Computed values

Compound  Symmetry  System  Functional  Remark  Result
Sc5Se4S  Immm, No. 71  (010) surface, 8.0 Å film  HSE12s  -  density of states within about 0.2 eV of the Fermi energy 0.455 states/eV per atom
WP2  C2/m  Al substituting for W, 1 in 12  r2SCAN  -  a-axis lattice constant 8.534 Å; b 3.218 Å; c-axis lattice parameter 7.432 Å; average bond length at the dopant site (11 nearest neighbors) 2.741 Å; atomic volume change ΔΩ/Ω_0 0.786 %
BaPtAl2  R3m, No. 160  (11-20) surface, 4.4 Å film  SevenNet-0 (machine-learned potential)  -  surface energy 0.83 J/m2
tetragonal SrTiO3  I4/mcm  Au substituting for Ti, 1 in 8  DSH  doubtful  net spin magnetic moment per cell 0.500 μB; maximum atom-resolved spin moment 0.247 μB
MnAl2Ge  -  slab model of the (001) surface, about 8 Å thick (on the ordered crystal's own axes)  PBEsol  -  theoretical bandgap 0.00 eV
TiTaCo2AlNi3  Pmm2, No. 25  -  PBEsol  -  average volume per atom 12.1 Å³/atom
V  Pm-3n  (001) surface, 11.2 Å film  LDA  -  density of states within about 0.2 eV of the Fermi energy 1.559 states/eV per atom
Ba2CaAlGaP4  Cm, No. 8  -  SCAN0  doubtful: it includes the strain energy of another functional's geometry  enthalpy of mixing ΔH_mix from the C2/m end members Ba2CaAl2P4 and Ba2CaGa2P4 0.491 meV per atom
SrPdSb  P63/mmc  Bi substituting for Sb, 1 in 8  PBEsol  -  density of states within about 0.4 eV of the Fermi energy 0.682 states/eV per atom
TaRhCu2  I-4m2, No. 119  neutral Rh-on-Ta antisite defect, 36-atom cell, from the pure elements  r2SCAN+SOC  doubtful: it includes the strain energy of another functional's geometry  energy of formation 0.46 eV
KHg4As3  P4/mmm, No. 123  -  SevenNet-l3i5 (machine-learned potential)  doubtful: it relaxed to a cell whose proportions differ from the given one's by over 8%  average volume per atom 26.4 Å³/atom
Ag5F3Br2  C2/m, No. 12  (100) surface, 20.6 Å film  HSE06  -  ionization potential (IP) 6.30 eV
CaPd2Zn2  I4/mmm, No. 139  -  HSE06  doubtful: it includes the strain energy of another functional's geometry  enthalpy of formation -0.67 eV per atom
SrMgPdSi2  I-4m2, No. 119  (100) surface, 6.3 Å film  LDA  -  WF 3.41 eV
A15 trimolybdenum silicide  Pm-3n, No. 223  substitutional Sb on the Si site, 1 in 8  r2SCAN+D3(BJ)-ATM  -  density of states within about 0.4 eV of the Fermi energy 0.471 states/eV per atom
BaCaCdPAs  Cmc21  (100) surface, 4.4 Å film  r2SCAN  -  surface energy 0.79 J/m2
Sc5HfN4  -  slab model of the (100) surface, about 13 Å thick (on the ordered crystal's own axes), with Bi for the outermost Sc  v2-sregTM  -  theoretical bandgap 0.00 eV
BaMgZnGa2  I-4m2, No. 119  -  LDA  -  theoretical bandgap 0.00 eV
Sc4In2AlN7  Imm2  neutral Al-on-In antisite (site 1 of 2), 28-atom cell  RS-DDH+SOC  -  theoretical widest gap in the density of states around E_F 2.227 eV; theoretical HOMO-LUMO gap 2.227 eV
Sn5S8Se2  P-3m1, No. 164  substitutional Cl on the S site (site 3 of 4), 1 in 24  r2SCAN+D3(BJ)  doubtful  net spin magnetic moment per cell 0.256 μB; maximum atom-resolved spin moment 0.024 μB
InTeS  Cmcm, No. 63  substitutional Bi on the Te site, 1 in 12  r2SCAN  -  substitutional energy 0.35 eV
CuCo3Al2  P4/mmm, No. 123  -  PBEsol+DMFT  -  largest local d moment surviving at long times in the paramagnet 0.358 μB; largest instantaneous d-shell magnetic moment 1.414 μB; quasiparticle mass enhancement factor m*/m_b 1.625
Mg2Au3Cu  Cmmm, No. 65  (010) surface, 6.7 Å film  WC  doubtful: it includes the strain energy of another functional's geometry  surface energy 1.29 J/m2
PbCd5S2Se4  Cm, No. 8  neutral Cd vacancy (site 2 of 5), 36-atom cell, from the pure elements  PBEsol  -  energy of formation 1.82 eV